First-principles data

* InGa2AlO6 in R3, rhombohedral, [1-100] axis strained uniaxially by -1.5%: HSE06@PBE computed bandgap 3.99 eV
* Ti2MoPtSi4 in Pm, +1% biaxial strain in the (001) plane: r2SCAN electronic density of states near the Fermi level (within about 0.2 eV) 0.583 states/eV per atom, E_strain 1.678 meV per atom, mean in-plane stress (negative in compression) 1.762 GPa